{"formula": "amorphous InGaZnO_x (In/Ga/Zn molar ratio 1/2/1)", "case": "Zn atom (with a share of the trapped electrons; neighbours O at 1.97, 1.97 and 2.20 Å; nearest metal Zn at 2.47 Å; 3.68 Å from the defect) at interstitial H (charge -1; as a hydroxyl; nearest metals Ga at 2.5 Å, Ga at 2.6 Å, Ga at 2.6 Å, In at 2.7 Å and Ga at 3.4 Å)", "xc": "LAK on r²SCAN geometries", "remark": "such values missed their lab check; a learned potential made the glass; metals trap two of the electrons, and in HSE06 such forms are almost never as stable as charge +1; includes a lasting rearrangement of the glass", "electric quadrupole interaction constant C_Q(⁶⁷Zn) [MHz]": 23.8, "EFG asymmetry parameter η": 0.52}
{"formula": "free-standing (001) slab of polar orthorhombic (Pca21) HfO₂ with 6 cation layers", "case": "P along c, 1 F⁻ added to the P+ surface and 1 H⁺ to the P− surface per 26 Å²", "xc": "one-shot HSE06 on r²SCAN+rVV10 orbitals and geometries", "remark": "not checked against measurements; sensitive to the arrangement of H; the k-mesh can miss a band edge", "electron affinity χ of the positively poled surface, referenced to the bulk conduction band minimum [eV]": 1.25, "electron affinity of the P− face measured from the bulk EC [eV]": 1.34}
{"formula": "Ru/Si-terminated CsCl-structured RuSi(110) with adsorbed cyclo[C(CH₂CH₃)(Si)CHCHCHCH]", "xc": "rev-vdW-DF2", "remark": "this method missed its lab check", "ΔEf (vs. CH₄(g), SiH₄(g), H₂(g)) [eV]": 5.82}
{"formula": "α-cristobalite SiO₂ (101) with silanol number αOH = 4.9 nm⁻² (single silanols)", "case": "surface O atom (bonded to Si, and to Zr of the adsorbate; 0.4 Å below the adsorbate-free surface's top heavy atom) beside the adsorbed product of the step O-H* + Zr(NEtMe)4 → O-Zr(NEtMe)3* + HNEtMe, adsorbed at an areal density of 0.61/nm²", "xc": "r²SCAN ΔSCF on r²SCAN+rVV10 geometries", "remark": "its lab check passed, but had no case like this; the product may have lower forms", "EB(O 1s) (adsorbate-free surface E_vac = 0, calibrated to one experimental line) [eV]": 536.19, "EB(O 1s) − EB(substrate O 1s) [eV]": -1.78, "O 1s initial-state shift vs. the substrate line [eV]": -1.01, "core-hole screening contribution to the O 1s BE shift relative to the substrate signal [eV]": -0.77}
{"formula": "H₂Se/(2×2)-O/Ru(0001) with a quarter monolayer of hcp-site O", "case": "adsorbed as the whole molecule, 0.99 per square nanometre", "xc": "r²SCAN+rVV10", "remark": "at best metastable, as a reacted form is lower in r2SCAN+rVV10", "shortest adsorbate–surface Se–Ru distance [Å]": 2.52, "largest Δr(Se–H) upon adsorption [Å]": 0.018}
{"formula": "indium gallium zinc oxide", "sg": "R3m", "case": "cobalt substituting for zinc", "xc": "DFT-r2SCAN", "no. of unpaired electrons for defect charge +2": 5, "no. of unpaired electrons for defect charge +1": 4, "no. of unpaired electrons for defect charge 0": 3, "μ_Co in the PAW sphere at defect charge state q = +2 [Bohr magnetons]": 3.16, "μ_Co in the PAW sphere at defect charge state q = +1 [Bohr magnetons]": 3.01, "μ_Co in the PAW sphere at defect charge state q = 0 [Bohr magnetons]": 2.64}
{"formula": "H/Si(100)-(2×1) (1 H per dimer atom, then H → Cl at 6.8 nm⁻²)", "case": "recoil ejection of SiCl from the surface, outward momentum normal to the surface imparted to the entire SiCl moiety, attached via 3 Si–Si bonds with its Si lying 1.94 Å beneath the topmost atom, 1.18 nm² simulation cell, 0 K", "xc": "DFT-r2SCAN", "remark": "Bader's method divides the host's own bonds unreliably", "q_Bader of the kicked Si (before the kick) [e]": 0.68, "average QTAIM charge of the Si atoms directly bonded to it before the impulse [e]": 0.27}
{"formula": "gaseous Ru(MeCp)⁻", "case": "triplet, anion of: (methylcyclopentadienyl)ruthenium", "xc": "ωB97X-D3(BJ)", "remark": "a ground state's spin is unsure", "Hirshfeld charge on Ru [e]": -0.38, "Hirshfeld charge q(MeCp) [e]": -0.62, "Hirshfeld spin on Ru": 1.77, "sum of Hirshfeld atomic spin populations over the methylcyclopentadienyl (MeCp) ligand": 0.23}
{"formula": "thermal ALD of iridium films on Ir(111) from IrH(PF₃)₄, with H₂O₂ as the second reactant", "case": "doses: 10 Pa for 2 s then 100 Pa for 10 s, with 5 s purges", "xc": "a mean-field microkinetic model on rev-vdW-DF2 (worse than guessing on published processes)", "remark": "this model missed its lab check; rests on which adsorbates are assumed to crowd each other; the film may be impure", "minimum ALD-window substrate temperature (50–400 °C scanned) [°C]": 50}
{"formula": "p(2×1)-O/Mo(110) (0.5 ML, threefold hollow)", "case": "Cl atom (in Cl2Ti; bonded to Ti) of reacted TiCl4 (split into Cl2Ti (on Mo and O) and 2 × Cl (on Mo)), adsorbed at an areal density of 0.89/nm²", "xc": "RPBE ΔSCF on r²SCAN+rVV10 geometries", "remark": "not checked against measurements; other products may be lower", "Cl 2p3/2 CLS vs. Ti-bonded Cl in gas-phase TiCl₄ (WF of the adsorbate-free surface added) [eV]": -2.61}
{"formula": "gaseous MoBr2(CO)", "case": "name: dibromo(carbonyl)molybdenum", "xc": "ωB97M-V//ωB97X-D3(BJ)", "remark": "the singlet is spin-contaminated, so the true gap may differ much", "electronic energy of the singlet state with respect to the quintet state [eV]": 0.39}
{"formula": "the reaction OH* → H* + O* on Al/Co-terminated CoAl(110)", "xc": "r²SCAN+rVV10//rev-vdW-DF2", "remark": "not checked against measurements; the slab's lower magnetic state isn't used", "energy of reaction with all species adsorbed separately [eV]": -0.60}
{"formula": "AlN(10-10), with one NH2 on each top Al and one H on each top N", "case": "reaction N-AlCl2* + N2H4 → N-AlCl(NHNH2)* + HCl (co-reactant's ligand exchange; following N-H* + AlCl3 → N-AlCl2* + HCl; the grafted Al is bonded to one N and two NH2 of the surface), 0.93 nm² cell", "xc": "transition-state theory on ωB97M-V//r²SCAN+rVV10", "remark": "r2SCAN+rVV10 missed its lab check on barriers; a higher saddle may lie on the way; the products lie above the transition state", "log10 of the reaction rate per free site in s⁻¹ from the gas at 1 Torr and 100 °C": -4.1, "log10 of the reaction rate per free site in s⁻¹ from the gas at 1 Torr and 200 °C": -3.1, "log10 of the reaction rate per free site in s⁻¹ from the gas at 1 Torr and 300 °C": -2.4, "log10 of the reaction rate per free site in s⁻¹ from the gas at 1 Torr and 400 °C": -1.9, "lg(k/s⁻¹), adsorbed state → TS, at 100 °C": -0.9, "lg(k/s⁻¹), adsorbed state → TS, at 200 °C": 1.7}
{"formula": "gas-phase reaction [Mg(Me-amd)2]2 → 2 Mg(Me-amd)2", "case": "Me-amd: N,N'-dimethylacetamidinato", "xc": "a collision-limit estimate on ωB97M(2)//PBE0-D3(BJ)", "remark": "not checked against measurements", "common logarithm of an upper bound on the high-pressure-limit rate constant in s⁻¹ at 200 °C": 6.2, "common logarithm of an upper bound on the high-pressure-limit rate constant in s⁻¹ at 300 °C": 8.7, "common logarithm of an upper bound on the high-pressure-limit rate constant in s⁻¹ at 400 °C": 10.5}
{"formula": "extra Ga atom in OSG (SiCOH) with a CH3:Si ratio of 1:3", "case": "averaged over the lowest-energy site in each cell", "xc": "PBEsol on r²SCAN geometries", "remark": "not checked against measurements; the glass is a bond-switching model; inside a band", "(+2/+1) defect level above the top of the valence band [eV]": -0.38}
{"formula": "α-Al2O3", "sg": "R-3c", "case": "Zn on Al's site next to interstitial H, charge 0", "xc": "DFT-r2SCAN", "remark": "such values missed their lab check", "initial-state O 1s BE shift vs. pristine bulk (one atom, 1.5 Å from defect center) [eV]": 1.71, "initial-state O 1s BE shift vs. pristine bulk (one atom, 1.6 Å from defect center) [eV]": 0.18, "initial-state O 1s BE shift vs. pristine bulk (one atom, 2.1 Å from defect center) [eV]": -0.07, "initial-state O 1s BE shift vs. pristine bulk (one atom, 2.2 Å from defect center) [eV]": -0.42, "initial-state O 1s BE shift vs. pristine bulk (one atom, 2.5 Å from defect center) [eV]": -0.33, "initial-state O 1s BE shift vs. pristine bulk (one atom, 2.6 Å from defect center) [eV]": 0.09}
{"formula": "formation of CH₃COOH and GeH(OH)(GeH₃)₂ from CH₃C(O)OOH and GeH₂(GeH₃)₂ in aqueous solution", "case": "in pure water, 1 M undissociated molecules, continuum solvation only", "xc": "r²SCAN-D4/SMD//B3LYP-D4", "remark": "checked against only a few measurements", "ΔG of reaction (25 °C) [kJ/mol]": -341.9}
{"formula": "gas-phase dissociative ionization e⁻ + ZrCl3(OEt) → ZrCl2(OEt) + Cl⁺ + 2 e⁻", "xc": "B2GP-PLYP-D3(BJ)//ωB97X-D3(BJ)", "remark": "not checked against measurements", "0 K thermochemical threshold energy [eV]": 17.93}
{"formula": "a free-standing (111) film of 3 cation layers cut from cubic (fluorite, Fm-3m) CeO2", "case": "bare", "xc": "r²SCAN+rVV10", "remark": "not checked against measurements", "ECN of cation layer 1 from each surface, averaged over the two sides": 7.0, "ECN of cation layer 2 from each surface, averaged over the two sides": 8.0}
{"formula": "gas-phase reaction Al(nBu)Cl2 → AlCl2 + nBu", "xc": "PBE0-D3(BJ)", "Al-C bond length to the leaving ligand in the reactant [Å]": 1.939, "sum of Wiberg-Mayer bond orders to the leaving ligand": 0.81, "inverse compliance constant of the breaking bond [N/m]": 238, "q_Bader(leaving ligand) in the reactant [e]": -0.69, "De (frozen fragment geometries) [kJ/mol]": 374}
{"formula": "the gas-phase dissociative electron attachment e⁻ + AsCl2(SH) → AsCl(SH)⁻ + Cl", "xc": "PBE0-D3(BJ)//ωB97X-D3(BJ)", "remark": "not checked against measurements", "0 K thermochemical threshold energy [eV]": 1.38}
{"formula": "gas-phase reaction Hf(MeCp)2(CH3)2 + HOSiH2OSiH2OH → Hf(OSiH2OSiH2OH)(MeCp)2(CH3) + CH4", "case": "second reactant: a molecular model of a pair of neighbouring silanols; surface modeled: silica", "xc": "ωB97M-V//ωB97X-D3(BJ)", "remark": "not checked against measurements; a proton relay through the neighboring OH wasn't searched, and can be far lower", "enthalpy of activation at 298 K (singlet pathway, from separated reactants) [kJ/mol]": -2.4}
{"formula": "single gas-phase pair of neutral F and Rh atoms", "case": "pair energy minus the sum of the isolated-atom energies, lowest state found", "xc": "scalar-relativistic PBE0", "remark": "not checked against measurements", "interaction potential at an internuclear distance of 1.1 Å [eV]": 28.66, "interaction potential at an internuclear distance of 1.2 Å [eV]": 15.53, "interaction potential at an internuclear distance of 1.3 Å [eV]": 7.404, "interaction potential at an internuclear distance of 1.4 Å [eV]": 2.389, "interaction potential at an internuclear distance of 1.5 Å [eV]": -0.667, "interaction potential at an internuclear distance of 1.6 Å [eV]": -2.400}
{"formula": "isolated Mo adatom on Cu(100) whose top layer contains Pb at a fraction of 1/4", "xc": "DFT-PBEsol", "remark": "the same calculation in r2SCAN+rVV10 missed its lab check on metal adatoms; the adatom is metastable, as it's lower once it enters or rearranges the surface; functionals disagree on its spin; the added element's arrangement is assumed", "E_ads (vs. isolated atom, negative = bound) [eV]": -2.932}